Simulation summary

crystal, case, theory, remark, O 1s BE shift (initial state only) vs. mean O BE of the defect-free film [eV], "O 1s binding energy shift without final-state effects, relative to the same atom in the absence of the defect [eV]"
InGaZnO₄ in the amorphous phase, "O atom (bonded to 1 In, 1 Ga and 2 Zn; 2.98 Å from the defect) at an O vacancy holding one H (charge -1; as H on metal; the missing O was bonded to 1 In and 2 Zn; nearest metals Zn at 1.9 Å, In at 2.2 Å, Zn at 2.4 Å, Ga at 3.0 Å and Zn at 3.5 Å)", r²SCAN, "not checked against measurements; a learned potential made the glass; metals trap two of the electrons, and in HSE06 such forms are almost never as stable as charge +1; without the cell's charged background, about 0.2 eV higher per unit of positive charge; with the core hole its sign may differ", -0.16, 0.06